Computed values

| formula | symmetry | method | worst-axis ρ_0λ [×10⁻¹⁶ Ω m²] |
|---|---|---|---|
| Zr2Zn | I4/mmm | DFT (r2SCAN) | 16.7 |
| Ni15TiSi4 | P4/mmm, tetragonal | DFT (r2SCAN) | 36.3 |